DFT results

With optB86b-vdW, we obtain for a bilayer of boron phosphide on MoSSe (Se-Mo-S from the bottom) midway between AbA Ba and AbA Cb stacking (site order bottom to top, uppercase = anion, coherently strained layers) (remark: not checked against measurements; sensitive to the choice of valence shells) an energy relative to AbA Ba stacking of -5.09 meV per unit cell and an interlayer spacing between the facing atomic planes of 3.396 Å.